First-principles data

| Crystal | Space group | Method | Result |
|---|---|---|---|
| hcp Al | P6_3/mmc | r2SCAN | average on-site force constant of Al 86 N/m |
| full-Heusler ScAu2Al | - | r2SCAN | high-frequency edge of the phonon DOS 264 1/cm; mean vibrational frequency 131 1/cm; Debye temperature from the mean phonon frequency 251 K; max. phononic bandgap width 80 1/cm; zero-point energy (ZPE) 24.3 meV/atom; c_v at 298 K 0.205 J/(g K) |